We ran r²SCAN+rVV10 on the etch step (*Si)2(*SiCl)CCl → the surface without it + CCl2(g) (CCl2 leaving, with its neighbour's Cl; C in place of the reacting Si atom) on Si(100)-(2×1), with one Cl on each dimer atom (1.18 nm² cell) (remark: for the first to leave a perfect terrace; other bonds change too) and found that its change in the cell's outward dipole (after the step, with any gaseous product gone, from the surface before the step) is 0.03 e Å.

We ran r²SCAN+rVV10 on the reaction O-GaMe2* + OH → O-GaMe(CH2)* + H2O (hydrogen abstraction by a radical; following O-H* + GaMe3 → O-GaMe2* + CH4; the grafted Ga is bonded to one O and one OH of the surface) on OH-terminated α-cristobalite SiO₂(101) with 4.9 OH nm⁻² as single silanols (simulation box cross-sectional area: 1.63 nm2) and found that its change in the cell's outward dipole (after the step, with any gaseous product gone, from the surface before the step) is -0.02 e Å.